DFT results

hydrogen interstitial close to the amorphous Al2O3/amorphous InGa3Zn2O8 interface, distance to interface 2 = 3.0 Å, in a-InGa3Zn2O8, CN(O) = 1 at q = +1, CN(Ga) = 1 and CN(In) = 1 at q = -1 by r²SCAN (remark: one site in one model; one charge is only metastable; not converged with the cell's size; its depth differs with its charge; the same calculation in HSE06 missed its lab check) => Et − Ev (+1/-1), a-InGa3Zn2O8 2.81 eV